thermal TiSi₂ ALD (first pulse: TiI₄, second pulse: SiH₂Cl₂, substrate: Si-terminated TiSi₂(111), Strukturbericht C54), doses: 10 Pa for 2 s then 100 Pa for 10 s, with 5 s purges; a mean-field microkinetic model on RPBE//rev-vdW-DF2 (worse than guessing on published processes) (remark: this model missed its lab check; some by-products' volatility is assumed; saturation is unsure, as dense layers rebuild the surface; no growth of TiSi2; that may be false, as this functional puts deposition too far uphill); net growth per cycle (GPC) of Si at 100 °C: 0.00 atoms/nm²; net growth per cycle (GPC) of Ti at 100 °C: 0.00 atoms/nm²; net growth per cycle (GPC) of Si at 300 °C: 0.00 atoms/nm²; net growth per cycle (GPC) of Ti at 300 °C: 0.00 atoms/nm²; net growth per cycle (GPC) of Si at 400 °C: 0.00 atoms/nm²; net growth per cycle (GPC) of Ti at 400 °C: 0.00 atoms/nm²
WSi₂ film grown by thermal ALD from sequential WCl₆ and SiH₃Cl exposures, in that order, on Si-terminated tetragonal-phase WSi₂(112), doses: 10 Pa for 2 s then 100 Pa for 10 s, with 5 s purges; a mean-field microkinetic model on r²SCAN+rVV10//rev-vdW-DF2 (worse than guessing on published processes) (remark: this model missed its lab check; some by-products' volatility is assumed; saturation is unsure, as dense layers rebuild the surface; no growth of WSi2; that may be false, as this functional puts deposition too far uphill; the amount may depend on the film's assumed reach); net growth per cycle (GPC) of Si at 400 °C: 0.25 atoms/nm²; net growth per cycle (GPC) of W at 400 °C: 0.12 atoms/nm²
three-pulse thermal ALD process for TaSi₂ with TaBr₅ first, SiCl₄ second and H₂ third on Si-terminated TaSi₂(101̄2), doses: 10 Pa for 2 s then 100 Pa for 10 s then 100 Pa for 10 s, with 5 s purges; a mean-field microkinetic model on r²SCAN+rVV10//rev-vdW-DF2 (worse than guessing on published processes) (remark: this model missed its lab check; some by-products' volatility is assumed; no growth of TaSi2, with solid Ta3Br7 favoured; that may be false, as this functional puts deposition too far uphill); net growth per cycle (GPC) of Si at 200 °C: 0.00 atoms/nm²; net growth per cycle (GPC) of Ta at 200 °C: 0.00 atoms/nm²